harmonic transition-state theory on rev-vdW-DF2 predicts that the surface reaction AlH3I_ads → AlH2I_ads + H_ads on Al3Sc(111), Al/Sc termination (remark: this method missed its lab check on barriers; a pose with a barely broken bond is lower; the saddle has no imaginary mode on a rigid slab) has a log10 of the forward rate coefficient in s⁻¹ at 200 °C of 12.4, a log10 of the forward rate coefficient in s⁻¹ at 300 °C of 12.4 and a log10 of the forward rate coefficient in s⁻¹ at 400 °C of 12.4.
PBE0-D3(BJ)//ωB97X-D3(BJ) gives electron-impact cracking of GaH2 gas to GaH⁺ + H + 2e⁻ (remark: not checked against measurements) a thermodynamic energy threshold E_thr at 0 K of 10.03 eV.
r2SCAN with HSE06 band edges gives a W(i) center in cubic SrTiO3 (at the chemical-potential limit giving the lowest formation energy, Δμ(W) = 0 eV (elemental reference)) (remark: a lower state may be missing; not converged with the cell's size; not checked against measurements) a defect formation energy at the valence band maximum (q = +2) of 1.59 eV.
optB88-vdW//rev-vdW-DF2 gives cyclo-CH(SiH)CHCHCHCH/CoSi(100) (Co/Si termination) (remark: the same calculation in rev-vdW-DF2 missed its lab check) a formation energy relative to SiH4(g), CH4(g) and H2(g) of 4.20 eV.
B2GP-PLYP-D3(BJ)//ωB97X-D3(BJ) gives gaseous CoCl2(NH3)⁺ (quintet, cation of: amminedichlorocobalt) (remark: the triplet is spin-contaminated, so the true gap may differ much) a quintet-to-triplet electronic energy change of 0.55 eV.
DFT-HSE06 gives N on O's site in amorphous In-Ga oxide (In:Ga = 3:1) (at an O site originally bonded to Ga at 1.81 Å, Ga at 1.99 Å, In at 2.10 Å) (remark: a learned potential made the glass; not checked against measurements, and a related check on crystals missed; a single hole may be bound too weakly; one site in one model; includes a lasting rearrangement of the glass) a (1-/0) charge transition level below the CBM of 0.74 eV and a (1-/0) charge transition level above the VBM of 1.54 eV.
CCSD(T)//ωB97X-D3(BJ) predicts that the gas-phase dissociative electron attachment e⁻ + Si(OH)3(OMe) → Si(OH)3⁻ + OCH3 (remark: not checked against measurements) has a thermodynamic energy threshold E_thr at 0 K of 4.05 eV.
RPBE ΔSCF on r2SCAN+rVV10 geometries gives a B atom (in BCl2; bonded to 2 Cl, and to 3 Ru of the surface) of the adsorbed product of the step BCl3 → BCl2* + Cl* on bare (0001)-oriented ruthenium surface (areal coverage of 0.99 per square nanometer) (remark: not checked against measurements; the product may have lower forms) a B 1s binding energy shift relative to B bonded to 3 Cl in gas-phase BCl3, with the work function of the adsorbate-free surface added of -4.70 eV.
PBEsol + Kubo-Greenwood predicts that anti-site disordering in Ni-Al compound NiAl [#221] (S_LRO = 0.91, versus 1 for the ordered crystal and 0 for random site occupancy, static ions, orientational average) (remark: not checked against measurements) has a ρ_0 of 15.6 micro-ohm cm.
PW6B95-D3(BJ)//ωB97X-D3(BJ) gives the gas-phase formation of Al(OOH)Cl2 and HCl from AlCl3 and H2O2 by protonolysis a reaction enthalpy ΔH_r (298 K) of 2.6 kJ mol⁻¹.
transition-state theory on r2SCAN+rVV10 predicts that the reaction O-H* + Ir(acac)3 → O-Ir(acac)2* + Hacac (Ir(acac)3 = tris(acetylacetonato)iridium) at a full inhibitor layer of (dimethylamino)trimethylsilane (bound by SiMe3(NMe2) + H* → SiC3H9* + C2H7N; 2.8 per nm²) on non-crystalline SiO2 with 4.1 surface OH groups per square nanometer (cell footprint 1.45 nm², gas pressure set to 10 Pa) (remark: not checked against measurements; crowded by its periodic images; from a constrained structure, not a true saddle; one patch of a glass that a learned potential made; the slab has a lower form; with estimated vibrations) has an Arrhenius activation energy for reaction from the adsorbed state (250 °C) of 4.64 eV, a log10 of the prefactor of the reaction from the adsorbed state in s⁻¹ at 250 °C of 10.5 and a log10[k(250 °C)/s⁻¹] for the adsorbed precursor state reacting of -34.2.
r2SCAN ΔSCF on HSE06 geometries gives a Si atom (bonded to 3 O at 1.60 to 1.62 Å and 1 Cl at 2.03 Å; bonded to the added Cl; 3.2 Å into the amorphous SiO2 from the interface) at a Si dangling bond (backed by three O) with added Cl (charge 0; 2.9 Å into the amorphous SiO2 from the interface) in a stack of SiO2/Si(001) (remark: atoms' shifts narrowly missed their lab check; one small model of the interface; the frozen core made Si's shifts 12% too large in test molecules) a Si 2p core-level shift relative to the same atom in the defect-free structure of 0.86 eV.
binary-encounter-Bethe (BEB) theory on Hartree-Fock orbitals with an ωB97M-V threshold predicts that gaseous AuF3 (name: gold trifluoride) (remark: not checked against measurements; Hartree-Fock's electronic state may differ from DFT's) has a Maxwellian EII rate coefficient at kT_e = 2 eV of 2.5e-17 m³/s, a Maxwellian EII rate coefficient at kT_e = 3 eV of 3.6e-16 m³/s, a Maxwellian EII rate coefficient at kT_e = 5 eV of 3.9e-15 m³/s and a Maxwellian EII rate coefficient at kT_e = 10 eV of 3.1e-14 m³/s.
DFT-r2SCAN gives an unsupported 0.57-nm-thick nanosheet with (110) faces, made of Cu-Al compound CuAl2 [#140] (5 atomic layers, Al termination on both faces, as-cut d_12 = 1.35 Å to the subsurface Al layer, ordered N overlayer on the top face, coverage 4.9 atoms nm⁻², T = 300 K, I ∥ [001]) (remark: not checked against measurements) a ballistic conductance divided by width (G_b/W) of 4.20 G₀/nm, a G_ballistic/A of 0.576 ×10¹⁵ S/m², a ballistic conductance per unit area relative to bulk of 0.517, a fraction of bulk conductivity at the same constant scattering time of 0.216 and a ballistic conductance ratio G/G_clean (same crystallographic direction) of 0.647.
r2SCAN+rVV10 predicts that the reaction O-H* + HfCl4 → O-HfCl3* + HCl at a full inhibitor layer of trimethoxy(propyl)silane (bound by Si(nPr)(OMe)3 + H* → SiC5H13O2* + CH4O; 2.5 per nm²), less one molecule per cell, on non-crystalline HfO2 with 6.7 surface OH groups per square nanometer (in-plane cell area 1.19 nm²) (remark: one patch of a glass that a learned potential made) has a H–Cl distance between the reacting atoms in the transition state of 1.60 Å, a Hf–O distance between the reacting atoms in the transition state of 2.07 Å, an O–H distance between the reacting atoms in the transition state of 1.14 Å and a Hf–Cl distance between the reacting atoms in the transition state of 3.28 Å.
DFT-r2SCAN predicts that an unsupported 3.06-nm-thick nanosheet with (111) faces, made of titanium nitride (TiN) [#225] (thickness 25 atomic layers, two Ti-terminated surfaces, T = 300 K, I ∥ [10-1], resolved by atomic-sphere weights) (remark: magnetic here, unlike the bulk, perhaps spuriously) has a ballistic conductance projected onto layer 1 from the top (Ti), normalised to the total of 7.8 %, a ballistic conductance projected onto layer 2 from the top (N), normalised to the total of 0.4 %, a ballistic conductance projected onto layer 3 from the top (Ti), normalised to the total of 3.8 %, a ballistic conductance projected onto layer 4 from the top (N), normalised to the total of 0.7 %, a ballistic conductance projected onto layer 5 from the top (Ti), normalised to the total of 7.9 % and a ballistic conductance projected onto layer 6 from the top (N), normalised to the total of 0.9 %.
DFT-HSE06 gives migration of the calcium interstitial in 3C-SiC (path: the lowest for long-range travel, charge +2) (remark: a rival form or path lies close; not checked against measurements) a ΔP_min, lowest principal value of the transition-state elastic dipole tensor less the orientational average of the ground-state one (P > 0 for expansion) of -11.3 eV, an intermediate principal component of the activation elastic dipole, saddle point minus orientation-averaged ground state (positive if it expands the crystal) of -4.4 eV and a highest principal value of the activation elastic dipole tensor (saddle point minus orientation-averaged ground state, positive for expansion) of 18.8 eV.
DD-r2SCAN gives the Al(Ga)–O(i) complex in indium gallium zinc oxide (InGaZnO4) [#10] (ordered cation sublattice, most stable configuration taken separately for each charge state) (remark: not checked against measurements) a (0/1+) charge transition level above the VBM of 1.25 eV, a pressure dependence of the (+1/0) level above E_V, d(E_T − E_V)/dP of -21 meV/GPa and a linear pressure coefficient of E_CBM − ε(+1/0) of 44 meV/GPa.
HSE06-D3//r2SCAN+rVV10 gives acetone adsorbed on diamond(100)-(2×1), with one H on each dimer atom (molecularly adsorbed at 0.99 per nm²) (remark: not checked against measurements) an adsorption energy, negative when adsorption is favourable of -0.33 eV.
DFT-r2SCAN predicts that polar orthorhombic (space group No. 29) ZrO2 with La on 6.25% of cation sites, compensating V_O on 1.56% and uncompensated V_O on 1.56% of O sites (σ = 0, single SQS configuration, Zr30La2O62) (remark: not checked against measurements; the gap is narrow, which makes responses unsure) has an arithmetic mean of the Voigt and Reuss bulk moduli of 187 GPa and an arithmetic mean of the Voigt and Reuss shear moduli of 94 GPa.
r2SCAN on r2SCAN+rVV10 geometries predicts that reacted HCl (split into Cl (on Ti) and H (on Si and Ti)) on bare C54-TiSi2(001) (coverage 0.64 per nm²) (remark: the thin slab distorts; the surface is metastable, as it has a lower form; includes a rearrangement of the slab; other products may be lower) has a surface work function in the presence of the adsorbate of 4.34 eV.
optB88-vdW//rev-vdW-DF2 gives the reaction Cu(hfac)2* + O* → Cu(CF3C(O)CC(CF3)O)(hfac)* + OH* on Cu(111) (hfac: hexafluoroacetylacetonate) (remark: this method puts whole depositions too far uphill) a reaction energy E_rxn, non-interacting separate adsorbates of -0.12 eV.
ωB97X-D3(BJ) predicts that gaseous Mo(C6H6)2 (name: bis(benzene)molybdenum) has a ZPVE of 5.606 eV.
B2GP-PLYP-D3(BJ)//ωB97X-D3(BJ) gives the O⁻ + TeO(OH)⁺ ion-pair channel of gas-phase TeO2(OH) under electron impact (remark: not checked against measurements) a thermodynamic energy threshold E_thr at 0 K of 9.62 eV.